Crystal & Symmetry & Case & Theory & Calculated bandgap [eV] \\
\hline
Zr3CoBi & P21/m & - & HSE06 & 0.00 \\
Al$_5$Ag$_3$ & Pmmm & lattice parameters set to Ag$_3$Sn$_5$ values & HSE06 & 0.00 \\